r²SCAN+rVV10 predicts that Zr3TiO8 (space group P-43m) (at 2.5 GPa) has a volume of 10.7 Å³/atom.
DFT (r2SCAN) predicts that In₅FeY (space group #123) has a volume of 22.8 Å³/atom.